Computed values

compound & symmetry & theory & result & experiment \\
\hline
PbCdSeTe & R3m, rhombohedral & PET-OMat-S (machine-learned potential) & Voigt–Reuss–Hill shear modulus 15.31 GPa; E$_{VRH}$ 41.28 GPa; elastic constant C$_{11}$ 67.45 GPa; elastic constant C$_{12}$ 36.30 GPa; elastic constant C$_{13}$ 34.91 GPa; elastic constant C$_{33}$ 61.87 GPa & - \\
GeZr2O6 & C2 & PBE & Voigt–Reuss–Hill shear modulus 10.83 GPa; E$_{VRH}$ 21.53 GPa; ν$_{H}$ -0.006; longitudinal wave velocity of the polycrystalline aggregate 2.682 km/s; transverse sound velocity v$_{t}$ of the polycrystalline aggregate 1.902 km/s & - \\
Cd3SeTe2 & I-4m2 & MACE-MPA-0 (machine-learned potential) & Voigt–Reuss–Hill shear modulus 12.15 GPa; E$_{VRH}$ 32.65 GPa; elastic constant C$_{11}$ 55.28 GPa; elastic constant C$_{12}$ 18.49 GPa; elastic constant C$_{13}$ 30.13 GPa; elastic constant C$_{33}$ 45.07 GPa & - \\
hcp Rh & P6$_{3}$/mmc, hexagonal & PET-OMAD-S (machine-learned potential) & Voigt–Reuss–Hill shear modulus 133.4 GPa; E$_{VRH}$ 348.7 GPa; elastic constant C$_{11}$ 513.7 GPa; elastic constant C$_{12}$ 164.9 GPa; elastic constant C$_{13}$ 216.7 GPa; elastic constant C$_{33}$ 477.1 GPa & Rh (Fm-3m): shear modulus = 153 GPa, Young's modulus = 386 GPa (293 K, 99% purity) \\